First-principles data

- Ru(0001) with one hcp-bound O atom per four top-layer Ru atoms (2×2 periodicity), surface Ru atom (bonded to H and 9 Ru; 1.2 Å below the adsorbate-free surface's top heavy atom) beside reacted HBr (split into Br (on Ru) and H (on Ru)), surface coverage 0.99 nm⁻²: r²SCAN ΔSCF on r²SCAN+rVV10 geometries (remark: other products may be lower) binding energy Eb of the ruthenium 3d5/2 level with respect to the Fermi energy after calibration to one experimental line 279.46 eV, ΔBE(Ru 3d5/2) vs. the substrate peak -0.54 eV, Ru 3d5/2 CLS in the initial-state approximation, relative to the substrate peak -0.44 eV, ΔBE_final(Ru 3d5/2) vs. substrate peak -0.10 eV
- bare W(110), Ru atom (in C8H8O2Ru; bonded to 6 C, and to 2 W of the surface) of reacted tricarbonyl(1,3-cyclohexadiene)ruthenium (split into C8H8O2Ru (on W) and CO (on W)), coverage 0.88 per nm²: RPBE ΔSCF on r²SCAN+rVV10 geometries (remark: its lab check passed, but had no case like this; its calibration, in a metal, may not carry over; other products may be lower; less sure for a transition metal in a compound) binding energy Eb of the ruthenium 3d5/2 level with respect to the Fermi energy after calibration to one experimental line 280.11 eV
- clean RuAl(110), surface Ru atom (bonded to 6 Al and 4 Ru, and to N of the adsorbate; 0.2 Å above the adsorbate-free surface's top heavy atom) beside intact adsorbed MeNH2, surface coverage 1.00 nm⁻²: RPBE ΔSCF on r²SCAN+rVV10 geometries (remark: its lab check passed, but had no case like this; its calibration, in a metal, may not carry over) binding energy Eb of the ruthenium 3d5/2 level with respect to the Fermi energy after calibration to one experimental line 278.92 eV
- monoclinic HfO₂(1̄11) hydroxylated to 2.3 bridged and 2.3 terminal OH groups/nm², Ru atom (in C7H9Ru; bonded to 5 C, and to 3 O and Hf of the surface) of the adsorbed product of the step O-H* + Ru(EtCp)(dmpd) → O-Ru(EtCp)* + Hdmpd (dmpd = 2,4-dimethylpentadienyl), surface coverage 0.76 nm⁻²: PBEsol ΔSCF on r²SCAN+rVV10 geometries (remark: its lab check passed, but had no case like this; its calibration, in a metal, may not carry over; the product may have lower forms; less sure for a transition metal in a compound) Ru 3d5/2 core-level binding energy (CLBE, from the surface's pre-adsorption vacuum level, aligned to one measured peak) 285.65 eV